Calculated properties

With a mean-field microkinetic model on optB88-vdW//rev-vdW-DF2 (worse than guessing on published processes), we obtain for thermal ALD of CoSi2 on Co/Si-terminated CoSi2(110) from Co(acac)2, then SiH4 (doses: 10 Pa for 2 s then 100 Pa for 10 s, with 5 s purges, acac: acetylacetonate) (remark: this model missed its lab check; the model has no sink for the precursor's carbon, so any that stays limits growth; no growth of CoSi2, with solid SiC favoured; that may be false, as this functional puts deposition too far uphill) a net areal density of Co atoms added per cycle at 200 °C of 0.00 atoms/nm², a net areal density of Si atoms added per cycle at 200 °C of 0.00 atoms/nm², a net areal density of Co atoms added per cycle at 300 °C of 0.00 atoms/nm², a net areal density of Si atoms added per cycle at 300 °C of 0.00 atoms/nm², a net areal density of Co atoms added per cycle at 400 °C of 0.00 atoms/nm² and a net areal density of Si atoms added per cycle at 400 °C of 0.00 atoms/nm².